{"formula": "clean β-Si₃N₄ (0001) surface after reconstruction", "case": "recoil ejection of Si from the surface, single trajectory, Si bonded to 4 N atoms of the slab and 0.61 Å lower than the highest atom, given 19.68 eV of kinetic energy along the outward normal, 1.50 nm² supercell, T = 0 K", "xc": "r2SCAN molecular dynamics", "normal kinetic energy of the Si atom at 43.07 fs [eV]": 4.14, "normal kinetic energy of the Si atom at 53.1 fs [eV]": 2.95, "normal kinetic energy of the Si atom at 66.2 fs [eV]": 1.87, "normal kinetic energy of the Si atom at 80.64 fs [eV]": 1.21, "normal kinetic energy of the Si atom at 100.58 fs [eV]": 0.88}